Formula  Symmetry  System  Theory  Remark  Result
elementary step Rh(CH2CHCH2)(CO)* + * → Rh(CH2CHCH2)* + CO* on Rh(100)  -  -  optB88-vdW//rev-vdW-DF2  the same calculation in rev-vdW-DF2 missed its lab check  ETS − EIS, with the adsorbed reactant as initial state 0.23 eV
clean (001) face of ZrO2 in the monoclinic phase  -  surface Zr atom (bonded to 6 O, and to O of the adsorbate; 1.1 Å below the adsorbate-free surface's top heavy atom) beside reacted acetylacetone (enol) (split into C5H7O2 (on Zr) and H (on O)), coverage 0.93 per nm²  r²SCAN ΔSCF on r²SCAN+rVV10 geometries  its lab check passed, but had no case like this; the surface is metastable, as it has a lower form; other products may be lower; less sure for a transition metal in a compound  ΔBE(Zr 3d5/2) vs. the substrate peak -0.05 eV; ΔBE_initial(Zr 3d5/2) vs. substrate peak -0.14 eV; Zr 3d5/2 XPS shift due to final-state effects, measured from the substrate's own peak 0.09 eV
amorphous In-Zn oxide (In:Zn = 1:5)  -  O atom (bonded to 2 In and 2 Zn; 3.15 Å from the defect) at an O vacancy (charge 0; the missing O was bonded to 4 Zn; nearest metals Zn at 1.6 Å, Zn at 1.8 Å, Zn at 1.8 Å, Zn at 2.2 Å and Zn at 2.7 Å)  LAK on r²SCAN geometries  such values missed their lab check; a learned potential made the glass; it may ionize in a larger cell  ¹⁷O NMR quadrupolar coupling parameter C_Q -2.57 MHz
diamond cubic elemental silicon  -  Se–Zn defect pair (Se_Si–Zn_Si), charge +1, spin 1/2, about Cs symmetry, nucleus: Zn with 3 Si at 2.33 to 2.40 Å and 1 Se at 2.62 Å, part of the defect, 2.4 Å from the atom with the most spin  PBEsol on HSE06 geometries  probably depends on the cell's size; the sign means little, as η is near 1  eQV_zz/h (⁶⁷Zn) -32.9 MHz
amorphous Ga-Zn oxide (Ga:Zn = 5:1)  -  Ga atom (bonded to 4 O; to 5 O without the defect; 3.67 Å from the defect) at an O vacancy (charge +2; the missing O was bonded to 3 Ga and 1 Zn; nearest metals Zn at 2.3 Å, Ga at 2.4 Å, Ga at 2.5 Å, Ga at 2.6 Å and Ga at 3.2 Å)  r²SCAN  such values missed their lab check; a learned potential made the glass; includes a lasting rearrangement of the glass  C_Q (e²qQ/h) of ⁷¹Ga -16.1 MHz; ηQ 0.66
m-hafnium(IV) oxide  -  Zr–vacancy defect pair (Zr_Hf–V_O), charge +1, spin 1/2, on the O site with 3 Hf at a mean 2.08 Å, about C1 symmetry, nucleus: Hf with 6 O at 2.03 to 2.22 Å, 3.43 Å from the atom with the most spin  HSE06  -  net spin within the atom's Voronoi cell 0.183 electrons; s-projected spin magnetization within the atom's PAW sphere 0.002 electrons; p contribution to the site's PAW-sphere spin magnetisation 0.005 electrons; Nd↑ − Nd↓ in the atom's PAW sphere 0.081 electrons
gaseous AlMe2(iPr-amd)  -  name: (N,N'-diisopropylacetamidinato)dimethylaluminium  G0W0@ωB97X-D3(BJ)//ωB97X-D3(BJ)  not checked against measurements  binding energy of occupied level 14, counted from the highest, with levels of like energy grouped 14.9 eV; binding energy of occupied level 15, counted from the highest, with levels of like energy grouped 15.4 eV; binding energy of occupied level 16, counted from the highest, with levels of like energy grouped 15.6 eV; binding energy of occupied level 17, counted from the highest, with levels of like energy grouped 16.6 eV; binding energy of occupied level 18, counted from the highest, with levels of like energy grouped 17.0 eV; binding energy of occupied level 19, counted from the highest, with levels of like energy grouped 17.7 eV
rutile germanium(IV) oxide  P42/mnm, tetragonal  As–As defect pair (As_Ge–As_Ge), charge 0, atom: O with 2 As at 1.77 to 2.14 Å and 1 Ge at 1.89 Å, 1.8 Å from the defect  PBEsol ΔSCF on r²SCAN geometries  such values missed their lab check  O 1s core-level shift (CLS) referenced to the ideal bulk crystal -0.39 eV